Simulation summary

DFT-r2SCAN predicts that monoclinic TlNbO4 (P2/c) has a density ρ of 7.80 g cm⁻³, a formation energy with respect to competing phases of -28 meV atom⁻¹ and a cohesive energy (E_coh) of 5.35 eV atom⁻¹.

rev-vdW-DF2 gives 2H-WS2 (P63/mmc) a density ρ of 7.61 g cm⁻³ and a formation energy with respect to competing phases of -893 meV atom⁻¹. In the lab, it shows a density of 7.5 g/cm³ (tungstenite, hexagonal, 283 K).

DFT-r2SCAN predicts that Be2SnGeP4 (I-4) has a density ρ of 3.70 g cm⁻³, a formation energy with respect to competing phases of 15 meV atom⁻¹ and a cohesive energy (E_coh) of 3.84 eV atom⁻¹.

DFT-r2SCAN predicts that tau-boride Nb2Ni21B6 (NM calculation) has a density ρ of 8.68 g cm⁻³, a cohesive energy (E_coh) of 5.40 eV atom⁻¹ and a DOS at the Fermi level of 0.635 per eV per atom.

DFT-r2SCAN predicts that NiAuSb4 (P21/c) has a density ρ of 9.02 g cm⁻³, a formation energy with respect to competing phases of 11 meV atom⁻¹, a cohesive energy (E_coh) of 3.16 eV atom⁻¹ and a DOS at the Fermi level of 0.49 per eV per atom.

r2SCAN+rVV10 predicts that In2GeSe (I41/amd) has a density ρ of 6.74 g cm⁻³, a formation energy with respect to competing phases of 122 meV atom⁻¹, a cohesive energy (E_coh) of 3.22 eV atom⁻¹ and a DOS at the Fermi level of 0.42 per eV per atom.

r2SCAN+rVV10 predicts that monoclinic Sr3Ge2O7 (P2_1/c) has a density ρ of 4.47 g cm⁻³, a formation energy with respect to competing phases of 13 meV atom⁻¹ and a cohesive energy (E_coh) of 5.52 eV atom⁻¹.

r2SCAN+D4 gives 1T-TiSeS a density ρ of 4.20 g cm⁻³, a formation energy with respect to competing phases of -3 meV atom⁻¹ and a DOS at the Fermi level of 0.10 per eV per atom.

vdW-DF-cx predicts that InSbO3 (R-3) has a density ρ of 5.42 g cm⁻³ and a formation energy with respect to competing phases of 252 meV atom⁻¹.

DFT-r2SCAN predicts that orthorhombic Sc2ZnN (Cmcm) has a density ρ of 4.67 g cm⁻³, a formation energy with respect to competing phases of 56 meV atom⁻¹, a cohesive energy (E_coh) of 4.81 eV atom⁻¹ and a DOS at the Fermi level of 0.44 per eV per atom.

DFT-r2SCAN gives hexagonal TiNiIr (P6_3/mmc) a density ρ of 12.56 g cm⁻³, a formation energy with respect to competing phases of -4 meV atom⁻¹, a cohesive energy (E_coh) of 6.21 eV atom⁻¹ and a DOS at the Fermi level of 0.60 per eV per atom.

DFT-r2SCAN predicts that Au2CdSn (Pm) has a density ρ of 12.35 g cm⁻³, a cohesive energy (E_coh) of 2.94 eV atom⁻¹ and a DOS at the Fermi level of 0.32 per eV per atom.

DFT-r2SCAN gives β-LiAg (Pm-3m) a density ρ of 6.12 g cm⁻³, a formation energy with respect to competing phases of 8 meV atom⁻¹, a cohesive energy (E_coh) of 2.38 eV atom⁻¹ and a DOS at the Fermi level of 0.28 per eV per atom. Experimentally, LiAg (Pm-3m) has a density of 5.99 g/cm³ (CsCl type).

r2SCAN+rVV10 gives cubic La3IrCl3 (I4_132) a density ρ of 5.70 g cm⁻³, a formation energy with respect to competing phases of 12 meV atom⁻¹, a cohesive energy (E_coh) of 5.43 eV atom⁻¹ and a DOS at the Fermi level of 0.49 per eV per atom.

r2SCAN+rVV10 gives orthorhombic Ce2Sn5 (Cmmm) a density ρ of 7.75 g cm⁻³, a formation energy with respect to competing phases of -3 meV atom⁻¹, a cohesive energy (E_coh) of 4.36 eV atom⁻¹ and a DOS at the Fermi level of 0.62 per eV per atom.

DFT-r2SCAN gives tetragonal Zr2Co (I4/mcm) a density ρ of 7.18 g cm⁻³, a formation energy with respect to competing phases of 46 meV atom⁻¹, a cohesive energy (E_coh) of 5.54 eV atom⁻¹ and a DOS at the Fermi level of 0.85 per eV per atom.

DFT-r2SCAN gives tetragonal LaGdO2 (I4_1/amd) a density ρ of 8.63 g cm⁻³, a cohesive energy (E_coh) of 6.39 eV atom⁻¹ and a DOS at the Fermi level of 0.454 per eV per atom.

HSEsol predicts that tetragonal Cu8Be15Ga8BTe32 (P-4) has a density ρ of 5.66 g cm⁻³ and a formation energy with respect to competing phases of 57 meV atom⁻¹.

DFT-r2SCAN gives WFe3Ni12 (P4/mmm) a density ρ of 9.91 g cm⁻³, a formation energy with respect to competing phases of 33 meV atom⁻¹, a cohesive energy (E_coh) of 4.94 eV atom⁻¹ and a DOS at the Fermi level of 0.56 per eV per atom.

DFT-r2SCAN gives orthorhombic ScGe2 (Cmcm) a density ρ of 5.72 g cm⁻³, a formation energy with respect to competing phases of 21 meV atom⁻¹, a cohesive energy (E_coh) of 4.50 eV atom⁻¹ and a DOS at the Fermi level of 0.37 per eV per atom.

r2SCAN+rVV10 predicts that tetragonal LiCd2InTe4 (I-42m) has a density ρ of 5.25 g cm⁻³, a formation energy with respect to competing phases of -1 meV atom⁻¹ and a cohesive energy (E_coh) of 2.73 eV atom⁻¹.

vdW-DF3-opt2 gives Y2Cl3 (C2/m) a density ρ of 3.73 g cm⁻³ and a formation energy with respect to competing phases of -57 meV atom⁻¹.

DFT-r2SCAN gives hexagonal Co2Si3 (P6_3/mmc) (NM calculation) a density ρ of 5.36 g cm⁻³, a cohesive energy (E_coh) of 4.97 eV atom⁻¹ and a DOS at the Fermi level of 0.37 per eV per atom.

DFT-r2SCAN gives LaThCo4 (R3m) a density ρ of 10.21 g cm⁻³, a formation energy with respect to competing phases of 107 meV atom⁻¹, a cohesive energy (E_coh) of 4.78 eV atom⁻¹ and a DOS at the Fermi level of 0.52 per eV per atom.